PBEsol gives rock salt strontium selenide (biaxially strained by -3.6% in the (001) plane) an elastic strain energy of 33.17 meV per atom and a ⟨σ∥⟩ (tension positive) of -5.409 GPa.
HSE06 predicts that orthorhombic Pd2 Ta1 (Cmcm, No. 63) (remark: doubtful) has a formation energy of -0.60 eV atom⁻¹.